First-principles data

| Compound | Symmetry | System | Functional | Static permittivity entered in the AMSET transport calculation | Effective energy of the polar optical phonons [meV] |
|---|---|---|---|---|---|
| orthorhombic MgSiN2 | Pna21 | temperature: 900, bands: hse06, carriers: holes, doping: 19 | phonons at Γ and the response to a field (r2SCAN) | 8.3 | 102 |
| ZnMg4Se5 | P21 | temperature: 900, bands: hse06, carriers: electrons, doping: 19 | phonons at Γ and the response to a field (r2SCAN+rVV10) | 7.1 | 39 |
| Ga4SiSb2Se | I-42m | - | phonons at Γ and the response to a field (r2SCAN+rVV10) | 15.8 | 25 |
| Sn7SiO16 | Immm | - | phonons at Γ and the response to a field (r2SCAN) | 13.5 | 72 |
| Sc2CdSe4 | Fd-3m | - | phonons at Γ and the response to a field (r2SCAN+rVV10) | 15.5 | 31 |
| rock-salt SrSe | Fm-3m | - | phonons at Γ and the response to a field (r2SCAN+rVV10) | 10.2 | 26 |
| Al2Te3 | Cc | - | phonons at Γ and the response to a field (r2SCAN) | 9.5 | 26 |
| columbite Nb2CaO6 | - | - | phonons at Γ and the response to a field (r2SCAN) | 19.0 | 70 |
| CdCu2SiSe3S | Cm | - | phonons at Γ and the response to a field (r2SCAN) | 10.7 | 24 |
| In4Se3S | Cm | temperature: 300, bands: hse06, carriers: electrons, doping: 19 | phonons at Γ and the response to a field (r2SCAN+rVV10) | 9.4 | 29 |
| MgCN2 | R-3m | temperature: 900, bands: hse06, carriers: holes, doping: 19 | phonons at Γ and the response to a field (r2SCAN) | 8.1 | 65 |
| GaLaSe2 | R-3m | temperature: 300, bands: hse06, carriers: electrons, doping: 19 | phonons at Γ and the response to a field (r2SCAN+rVV10) | 29.6 | 19 |
| InYBa2Se5 | Cmc21 | - | phonons at Γ and the response to a field (r2SCAN) | 13.2 | 21 |
| MgB4 | Pnma | temperature: 900, bands: hse06, carriers: electrons, doping: 19 | phonons at Γ and the response to a field (r2SCAN) | 22.0 | 38 |
| half-Heusler ZnLiAs | - | - | phonons at Γ and the response to a field (r2SCAN+rVV10) | 15.5 | 33 |
| CdZn3Te4 | P-43m | - | phonons at Γ and the response to a field (r2SCAN+rVV10) | 10.5 | 24 |